Calculated properties

compound; space group; case; theory; relaxation volume of the defect with charge 0 [Å3]; biaxial strain coefficient of the defect formation energy ((001) plane, tensile positive), lowest value over all orientations, charge state 0 [meV/%]; biaxial strain coefficient of the defect formation energy ((001) plane, tensile positive), highest value over all orientations, charge state 0 [meV/%]; strain sensitivity of the defect formation energy under [110] uniaxial tensile stress, signed minimum over orientations (q = 0) [meV/%]; dE_f/dε for uniaxial stress ∥ [110] (ε > 0 in tension, q = 0, max. over orientations) [meV/%]
zinc-blende GaAs; F-43m; Cu on Ga's site next to S on As's site, in its lowest form at each charge; DD-r2SCAN; -9.4; 42; 67; 12; 54